DFT results

At the PBEsol level, Al2Se2Te (space group I41md) (-4.5% uniaxial strain along [100], other dimensions held) shows a min. optical phonon freq. at Γ (imag. as negative) of 48.30 1/cm, an average electronic part of the relative permittivity of 6.635 and a directionally averaged long-wavelength refractive index of 2.576.
According to LDA, ordered Mg$_{0.5}$Zn$_{0.5}$Te (space group P$\bar{3}$1m) (remark: doubtful: the cell and its end members may not have kept one structure) has an E$_{mix}$ (ref. MgTe and ZnTe, both P63/mmc) of 33.28 meV atom⁻¹.
According to HSE06, CuAl (space group Pmmm) (at the lattice parameters of PtAl) has a computed electronic band gap of 0.00 eV. Measurements on unstrained CuAl (C2/m) find a band gap of 0 eV (metallic, no gap).
According to r2SCAN, BaHfF$_{6}$ (space group R$\bar{3}$m) has a heat of formation of -4.16 eV atom⁻¹.